{"formula": "Pca2_1 ZrO2 (101) slab in vacuum (8 cation layers)", "case": "polar axis c, with 1 HCl taken up on each face per 37 Å² cell, faces named by its polarization as cut", "xc": "r2SCAN+rVV10", "remark": "not checked against measurements; the film left that phase as it relaxed, and what it became depends on the search", "change from the bulk in the spacing between cation layers 7 and 8 (counted from the polarization's positive face) [%]": -20.2}
{"formula": "antipolar o-Hf0.5Zr0.5O2 (210) film (Pbca, freestanding, 8 cation layers thick)", "case": "indexed on a 10.0 × 5.2 × 5.1 Å cell, Hf and Zr in alternate planes, with 6 H2O taken up on each face per 73 Å² cell", "xc": "r2SCAN+rVV10", "remark": "not checked against measurements; sensitive to the arrangement of H", "change from the bulk in the spacing between cation layers 7 and 8 (counted from the face with the higher vacuum level) [%]": 2.5}